crystal, functional, Br-H distance in the transition state (breaking bond) [Å], H-O distance in the transition state (forming bond) [Å], magnitude of the transition state's imaginary frequency (rigid slab) [cm-1], net Bader charge on the adsorbate in the transition state [e], zero-point correction to the forward barrier [eV]
reaction HBr* + O* → OH* + Br* on Si-terminated hexagonal MoSi2(10-11), rev-vdW-DF2, 1.69, 1.25, 690, -1.57, -0.04